Li₂PbWO₆ in P4/m, No. 83, fixed Li₂GeWO₆ cell / revPBE / average electron effective mass: 0.25 m0
Sc2LaAlO6 in R3 / MS2 (remark: doubtful) / hole effective mass mh* harmonically averaged over directions: 2.044 m0
WV3O8 in C2/m / vdW-DF-C09 / total magnetic moment per atom: 0.41 μ_B/atom
CaMnBi₂ in P4/nmm, No. 129 / PET-OMat-S (machine-learned potential) (remark: not the ground state) / formation energy from the elements: -0.23 eV per atom